First-principles data

2H-InSe (P6_3/mmc, hexagonal), (0001) surface | r2SCAN+rVV10 | surface energy per unit area: 0.13 J m⁻²
orthorhombic TaNb2Au (Cmmm, orthorhombic) | r2SCAN | width of the photon-energy range with indefinite permittivity: 0.00 eV | C*_ab: 4.8 | lightness L*: 81 | a* (redness/greenness): 3 | colour coordinate b*: 4 | minimum plasma energy over polarizations: 4.57 eV
orthorhombic CaRhO4 (Pbcn, orthorhombic) | r2SCAN | crystallographic density D_x: 4.27 g/cm³ | E_coh per atom: 4.63 eV per atom
monoclinic Rb2Au3Sb4 (C2/m, monoclinic) | r2SCAN | volume: 34.0 Å³/atom
Sc2MoO6 (P42/mnm) | BSE on r2SCAN | oxygen K-edge XANES linear dichroic signal: 1.11 Mb | energy of the first O K-edge peak below the conduction band minimum (BSE): 1.6 eV
Cu2ZnSiSe2S2 (Pc), temperature: 600, bands: hse06, carriers: electrons, doping: 19 | AMSET without the carriers' screening of phonons (r2SCAN's bands fitted to HSE06's, with spin-orbit coupling) | electron mobility at 600 K (AMSET): 173 cm2/V·s | AMSET electron mobility along the second-best axis at 600 K: 166 cm2/V·s | polar optical phonon (POP) fraction of intrinsic electron scattering at 600 K: 94 % | electron POP scattering rate at 600 K (undoped crystal): 42.1 per ps | AMSET carrier mobility at an n-type doping level of 10¹⁹ cm⁻³ and T = 600 K: 111 cm2/V·s | σ (AMSET, n_e = 10¹⁹ cm⁻³, T = 600 K): 179 S/cm
orthorhombic NbBr2Cl2 (Immm, orthorhombic) | TASK | calculated offset of the lowest direct gap above the band gap from the TASK meta-GGA: 0.01 eV
orthorhombic Mn2Co3Al (Cmmm, orthorhombic) | r2SCAN | crystallographic density D_x: 7.62 g/cm³ | energy above the convex hull of competing phases: 36 meV per atom | E_coh per atom: 4.31 eV per atom | DOS at E_F: 0.37 per eV per atom